DFT results

Q: What does DFT-r2SCAN give for triclinic BeCdGeSO3 (#1)?
A: The mean high-frequency relative permittivity is 4.026 and the isotropically averaged refractive index n(λ → ∞) is 2.006.